{"formula": "monoclinic HfO2", "sg": "P21/c", "case": "Sr on Hf's site next to W on Hf's site, charge +1, spin 1/2, about C1 symmetry, nucleus: Hf with 7 O at 2.02 to 2.24 Å, 3.08 Å from the atom with the most spin", "xc": "r2SCAN on HSE06 geometries", "remark": "this charge is never the stable one; the isotropic part lacks core polarization", "isotropic ¹⁷⁷Hf hyperfine coupling a [MHz]": -8.08, "axial ¹⁷⁷Hf hyperfine coupling b (A∥ = a + 2b) [MHz]": -0.41}